First-principles data

When a N substitutional on O (NO) (site 3 of 5) in MgCrO₄ (space group C2/m) (1 of 32 replaced) is calculated with DFT-PBEsol, the total spin magnetic moment of the cell is 1 μB and the largest atomic spin magnetic moment is 0.497 μB.

We ran DFT-PBEsol on a (110) slab of TiVO₄ (space group Pmc2₁) (thickness t = 10.4 Å) and found that its electronic density of states near the Fermi level (within about 0.2 eV) is 0.217 states/eV per atom, its spin polarisation in the vicinity of the Fermi level is 93.49 % and its largest atomic spin magnetic moment is 0.839 μB.